formula & symmetry & method & result \\
\hline
Sc$_{2}$Zn$_{6}$Si$_{3}$ & P$\bar{6}$2m, no. 189 & DFT-r2SCAN & field gradient Vzz (Sc) -1.24 ×10²¹ V/m²; field gradient's asymmetry (Sc) 0.00; quadrupole coupling size (Sc) 6.59 MHz; highest NQR line (Sc) 1.41 MHz; field gradient Vzz (Si) 0.86 ×10²¹ V/m²; field gradient's asymmetry (Si) 0.85 \\
TlScF$_{4}$ & C2/c, no. 15 & DFT-r2SCAN & electrons per atom (filled shells, Tl 6s) 1.8; band centre from the valence band top (filled shells, Tl 6s) -1.85 eV; electrons per atom (filled shells, Tl 6p) 0.4; band centre from the valence band top (filled shells, Tl 6p) -2.90 eV; electrons per atom (filled shells, Sc 3d) 1.0; band centre from the valence band top (filled shells, Sc 3d) -3.98 eV \\